{"compound": "ordered SnNi₂Se₀.₅S₂.₅", "space_group": "#8", "method": "PBEsol+DMFT", "largest lasting moment of a d shell in the paramagnet [μB]": 0.432, "largest instantaneous moment of a d shell [μB]": 1.136, "mass enhancement of the quasiparticles": 1.435}
{"compound": "MoRuAl", "space_group": "#107", "system": "(110) surface, 6.2 Å thin film", "method": "BEEF-vdW", "remark": "doubtful: it includes the strain energy of another functional's geometry", "surface energy [J/m2]": 2.48}
{"compound": "Hf₃NiGe₂", "space_group": "#62", "system": "(100) surface, 15.9 Å thin film", "method": "DFT (PBEsol)", "density of states within about 0.2 eV of the Fermi level [states/eV per atom]": 0.652}
{"compound": "ordered LuCuCoAs₁.₅P₀.₅", "space_group": "#5", "method": "DFT (PBEsol)", "energy of formation [eV/atom]": -0.61}
{"compound": "Ba₂In₆Sn", "space_group": "#164", "system": "(112̄0) surface, 13.5 Å thin film", "method": "HSE06 hybrid DFT", "calculated band gap [eV]": 0.00}
{"compound": "Pt7Ga2Sn", "space_group": "I4/mmm", "system": "(100) surface, 8.1 Å film", "method": "mBEEF", "remark": "doubtful: it includes the strain energy of another functional's geometry", "surface energy [J/m2]": 1.65}
{"compound": "BaAu₈Cu₄", "space_group": "#12", "system": "Ag_Au center (14-fold site), 1/16 substitution", "method": "HSE06 hybrid DFT", "density of states within about 0.4 eV of the Fermi level [states/eV per atom]": 0.201}
{"compound": "WRhNi₆", "space_group": "#139", "system": "(100) surface, 3.6 Å thin film", "method": "HSE06 hybrid DFT", "net moment [μB/atom]": 0.59}
{"compound": "VPd₂NiGe₂", "space_group": "#11", "system": "(001) surface, 7.2 Å thin film", "method": "DFT (PBEsol)", "surface energy [J/m2]": 1.97}
{"compound": "ZrP2O6F2", "space_group": "P-3m1", "method": "r2SCAN+D3(BJ)", "remark": "doubtful", "hole mass (harmonic mean over directions) [m_e]": 2.215}
{"compound": "AgCu₃Zn₄", "space_group": "#123", "method": "DFT (PBEsol)", "density of states within about 0.4 eV of the Fermi level [states/eV per atom]": 0.254}
{"compound": "LaSnSe", "space_group": "#129", "system": "(100) surface, 16.7 Å thin film", "method": "DFT (PBEsol)", "calculated band gap [eV]": 0.00}